Task: estimate the DD-PBE0 on HSE06 geometries result for Be on Al's site next to Sc on Al's site in wurtzite AlN (space group P63mc) (charge 0, spin 1/2, about C1 symmetry, nucleus: Be with 3 N at 1.68 to 1.74 Å, part of the defect, 2.6 Å from the atom with the most spin).
Answer: isotropic ⁹Be hyperfine coupling a 0.98 MHz, axial ⁹Be hyperfine coupling b (A∥ = a + 2b) -0.55 MHz, quadrupole coupling eQVzz/h of ⁹Be 2.03 MHz and net spin on the atom (in its Voronoi cell) 0.006 electrons